How well do first-principles methods describe beta-Li3BN2?

Density. Calculations give 1.78 g/cm³ with HSE06, 1.78 g/cm³ with r2SCAN and 1.79 g/cm³ with r2SCANh. In the lab it is 1.737 g/cm³ (β, monoclinic, calculated from X-ray cell).